Formula	Case	Method	Remark	Mean initial-state chemical shift in O 1s binding energy with respect to the same sites in the defect-free host [eV]
amorphous InGaZnO4 of low density (5.24 g/cm³)	15 non-hydroxyl O atoms (those within 4 Å of the defect) at interstitial H (charge -1; as a hydroxyl; nearest metals In at 2.6 Å, Zn at 2.6 Å, Ga at 3.0 Å, Ga at 3.0 Å and Ga at 3.1 Å)	r²SCAN	not checked against measurements; a learned potential made the glass; metals trap two of the electrons, and in HSE06 such forms are almost never as stable as charge +1; without the cell's charged background, about 0.2 eV higher per unit of positive charge	-0.01